| crystal | system | method | remark | result |
|---|---|---|---|---|
| O interstitial in low-density amorphous InGaZnO$_{4}$ (5.53 g/cm³) | site geometry at q = 0: peroxide, O(1)–In 2.29, 2.29 Å, O(2)–In 2.12, 2.22, 2.31 Å | HISS | a learned potential made the glass; not checked against measurements, and a related check on crystals missed; one site in one model | transition level below conduction band (0/-2) 1.68 eV; transition level above valence band (0/-2) 1.61 eV |
| N_O defect in a-Ga-Zn-O (Ga/Zn = 5/1) | on a threefold-coordinated O site with Ga neighbors at 1.85, 1.85 and 1.89 Å in the pristine host | HISS | a learned potential made the glass; not checked against measurements, and a related check on crystals missed; a single hole may be bound too weakly; one site in one model | transition level below conduction band (+1/0) 1.05 eV; transition level below conduction band (0/-1) 2.04 eV; transition level above valence band (+1/0) 3.40 eV; transition level above valence band (0/-1) 2.40 eV |
| H_i defect in amorphous Ga-Zn oxide, cation ratio Ga:Zn = 1:2 | sample-averaged | HSE06 | a learned potential made the glass; not checked against measurements; the RPA puts such levels lower in energy | transition level below conduction band (+1/-1, between each charge's most stable site, counting only the hydride at -1) -0.41 eV; transition level below conduction band (+1/-1, between each charge's most stable site) -0.38 eV |
| interstitial O in amorphous In-Zn oxide (In:Zn = 1:1) | at a site where it rests at charge 0 as a peroxide ion, with O bonded to Zn at 2.12 Å, In at 2.19 Å, and O bonded to In at 2.25 Å, In at 2.34 Å, In at 2.55 Å | r2SCAN | a learned potential made the glass; not checked against measurements, and a related check on crystals missed; the RPA puts such levels lower in energy; one site in one model; includes a lasting rearrangement of the glass | transition level below conduction band (0/-2) 0.20 eV |
| substitutional F at the O site in a-InGaZnO with In:Ga:Zn = 1:3:2 | O site originally coordinated by two Ga at 1.82 and 1.88 Å and one Zn at 1.94 Å | r2SCAN | a learned potential made the glass; not checked against measurements; one site in one model; in a larger cell the conduction band may take its electrons; the ion has left its site, so it's more like an interstitial near a neutral vacancy | transition level below conduction band (+1/-1) -0.42 eV |
| O-site vacancy in 3:1 In:Ga amorphous oxide (cation atomic ratio) | 7-site average, 3 In + 1 Ga around O | HSE06 | a learned potential made the glass; not checked against measurements; the RPA puts such levels lower in energy; leaves out sites that trap nothing; some of its traps are shallow in r2SCAN, and may ionise in a larger cell | transition level below conduction band (+2/0) -0.59 eV; transition level below conduction band (+2/0, after any downhill hop at each charge) -0.90 eV; transition level below conduction band (+2/0, with both charges kept at one site) -0.25 eV |
| interstitial O$_{2}$ molecule in a-InGaZnO of composition In:Ga:Zn = 2:1:3 | at a site beside a void where it rests at charge 0 as a triplet O2 molecule, with O bonded to Zn at 2.29 Å, and O bonded to In at 2.55 Å | HSE06 (relaxed in HSE06) | a learned potential made the glass; not checked against measurements, and a related check on crystals missed; one site in one model; includes a lasting rearrangement of the glass | transition level below conduction band (0/-2) 1.12 eV; transition level below conduction band (-1/-2) 1.10 eV |
| interstitial O in amorphous Ga-Zn oxide (Ga:Zn = 2:1) | at a site where it rests at charge 0 as a peroxide ion, with O bonded to Ga at 1.92 Å, Zn at 1.96 Å, and O bonded to Ga at 1.87 Å | HSE06 | a learned potential made the glass; not checked against measurements, and a related check on crystals missed; a single hole may be bound too weakly; one site in one model; a lower form of another sort isn't counted | transition level below conduction band (0/-1) 1.59 eV; transition level below conduction band (-1/-2) 2.09 eV; transition level above valence band (0/-1) 1.15 eV; transition level above valence band (-1/-2) 0.65 eV |
| substitutional N at the O site in a-InGaZnO with In:Ga:Zn = 3:1:1 | on O site, pre-defect bond distances to Zn/In/In = 1.91/2.02/2.03 Å | DD-PBE0 | a learned potential made the glass; not checked against measurements, and a related check on crystals missed; one site in one model | transition level below conduction band (+1/-1) 0.81 eV; transition level above valence band (+1/-1) 2.19 eV |
| amorphous In$_{2}$O$_{3}$ with one O atom replaced by F | O site originally coordinated by four In atoms at 2.17, 2.18, 2.29 and 2.37 Å | HSE06 | a learned potential made the glass; not checked against measurements; one site in one model | transition level below conduction band (+1/-1) -1.52 eV |
| oxygen interstitial defect in amorphous In-Ga-Zn oxide of metal composition In:Ga:Zn = 1:2:1 | site whose q = 0 relaxed structure is a peroxide, cation distances 2.03 Å (Zn) and 2.17 Å (In) for one O, 2.18, 2.25 and 2.52 Å (all In) for the other | DD-PBE0 | a learned potential made the glass; not checked against measurements, and a related check on crystals missed; a single hole may be bound too weakly; one site in one model | transition level below conduction band (0/-1) 1.69 eV; transition level below conduction band (-1/-2) 2.11 eV; transition level above valence band (0/-1) 2.11 eV; transition level above valence band (-1/-2) 1.69 eV |
| silicon ad-atom on a free-standing single sheet of hexagonal BN | - | HSE06 | the conduction band edge is a weakly bound state; such values missed their lab check | transition level below conduction band (+2/+1) 6.75 eV; transition level below conduction band (+1/0) 4.37 eV; transition level below conduction band (0/-1) 0.88 eV |
| Cl_O defect in a-In-Ga-O (In/Ga = 1/5) | O site originally coordinated by four Ga atoms at 1.89, 1.93, 2.06 and 2.28 Å | HISS | a learned potential made the glass; not checked against measurements; one site in one model; includes a lasting rearrangement of the glass; a lower form of another sort isn't counted | transition level below conduction band (+1/-1) -0.45 eV |
| interstitial H in amorphous In-Ga-Zn oxide (In:Ga:Zn = 3:2:1) | mean over sites | r2SCAN | a learned potential made the glass; not checked against measurements; the RPA puts such levels lower in energy | transition level below conduction band (+1/-1, counting only the hydride at -1) -1.17 eV |
| substitutional N at the O site in a-InGaZnO with In:Ga:Zn = 2:1:2 | on O site, pre-defect bond distances to Ga/In/In = 1.90/2.04/2.11 Å | r2SCAN | a learned potential made the glass; not checked against measurements, and a related check on crystals missed; the RPA puts such levels lower in energy; one site in one model | transition level below conduction band (+1/-1) 0.75 eV |
| N_O defect in a-In-Ga-O (In/Ga = 2/1) | O site with Ga–O bonds of 1.85 and 2.23 Å and In–O bonds of 2.17 and 2.18 Å before substitution | HSE06 (relaxed in HSE06) | a learned potential made the glass; not checked against measurements, and a related check on crystals missed; the RPA puts such levels lower in energy; one site in one model | transition level below conduction band (+1/-1) 0.65 eV |